EAM (force field) gives TaMoCo10 (R-3) a shear modulus (Hill average) of 47.94 GPa, a Young's modulus (Hill average) of 131.8 GPa, an elastic constant C11 of 245.9 GPa, an elastic constant C12 of 166.9 GPa, an elastic constant C13 of 114.5 GPa and an elastic constant C33 of 298.5 GPa.
HSE gives Pb$_{2}$BiI (R$\bar{3}$m, #166) an energy of formation of -0.27 eV/atom.
RPA@PBEsol gives Hf2CoIn (P4/mmm) (no spin) (remark: doubtful: it includes the strain energy of another functional's geometry) an energy relative to the ferromagnetic start of 112.6 meV per Co atom.
DFT-LDA gives NaBaVF6 (P312) (remark: without LO-TO splitting) a top optical phonon of 553 cm-1.
PBEsol+DMFT predicts that manganese diboride (P6/mmm, #191) (uniaxial ε_[0001] = +2.4%, ε$_{⊥}$ = 0) has a largest lasting moment of a d shell in the paramagnet of 1.655 μB and a largest instantaneous moment of a d shell of 2.390 μB.
DFT-LDA predicts that MoMnIrGe (F$\bar{4}$3m, #216) (+1% [001] uniaxial strain) has a volume of 13.4 Å³/atom.
r²SCAN+D3(BJ) gives C2CdN2Se2 (P21/c) a hole mass (harmonic mean over directions) of 1.288 m_e.
HSE gives Pt$_{3}$Si (C2/m, #12) (ε$_{biax}$ = -0.75% in the (001) plane) a calculated band gap of 0.00 eV.
DFT-LDA gives Li$_{10}$SiP$_{2}$Se$_{12}$ (P4$_{2}$mc, #105) (uniaxial ε_[100] = +1%, ε$_{⊥}$ = 0) a calculated smallest direct gap of 1.698 eV.
GW (G0W0@HSE06) gives CuCdAlSe$_{3}$ (Cm, #8) a calculated smallest direct gap of 1.404 eV.
MACE-MPA-0 (machine-learned potential) gives ordered CuTe$_{0.5}$S$_{0.5}$ (Cmc2$_{1}$, #36) a volume of 21.9 Å³/atom.
HSE predicts that KHgPS$_{4}$ (I$\bar{4}$, #82) has an energy of formation of -0.54 eV/atom.
MACE-MPA-0 (machine-learned potential) gives Ti3Co5 (Cmmm) (-0.5% uniaxial strain along [001]) a volume of 12.3 Å³/atom.
HSE gives chalcopyrite CdSiAs2 (I-42d) (-1.5% biaxial strain in the (100) plane) a calculated band gap of 1.56 eV. When unstrained CdSiAs2 (chalcopyrite, I-42d) is measured, the band gap is 1.6 eV (298 K).
r²SCAN predicts that Fe$_{4}$CoNi$_{2}$ (Fmm2, #42) (ε$_{biax}$ = +2% in the (001) plane) has a calculated band gap of 0.00 eV.
GGA-PBEsol predicts that ScPd$_{6}$In$_{2}$ (P$\bar{6}$2m, #189) (remark: without LO-TO splitting) has a top optical phonon of 255 cm-1.